Crystal, Symmetry, System, Method, Remark, Result
ZrCo2Zn, P4/mmm, "neutral Co vacancy, 32-atom cell, from the pure elements", OFR2, doubtful: it includes the strain energy of another functional's geometry, E_form 1.28 eV
PtNi5Al6, Pmmm, "neutral antisite Pt on the Al sublattice (next to 6 Al and 8 Ni), 24 atoms/cell", r2SCAN, -, density of states within about 0.4 eV of the Fermi energy 0.465 states/eV per atom